Calculated properties

| Formula | Space group | System | Method | Remark | Result |
|---|---|---|---|---|---|
| hydroxylated α-cristobalite SiO2(101) with 4.9 single silanols per nm² | - | reaction O-SiHCl2* + OH → O-SiHCl(OH)* + Cl (ligand's substitution by a radical; following O-H* + SiHCl3 → O-SiHCl2* + HCl; the grafted Si is bonded to one O of the surface), cell cross-section 1.63 nm² parallel to the surface | rev-vdW-DF2//r2SCAN+rVV10 | not checked against measurements | overall reaction energy, from separated reactants to separated products -1.19 eV; reaction energy to the adsorbed product state, referenced to the separated reactants, before desorption -1.36 eV; desorption energy of the gas-phase product 0.17 eV |
| monoclinic HfO2 | P21/c | Sc on Hf's site next to Ti on Hf's site, charge 0, spin 1/2, about C1 symmetry, nucleus: Ti with 7 O at 1.82 to 2.36 Å, part of the defect, 4.23 Å from the atom with the most spin | PBEsol on HSE06 geometries | not checked against measurements; a lower, rearranged state exists | ⁴⁷Ti quadrupolar coupling constant 17.9 MHz |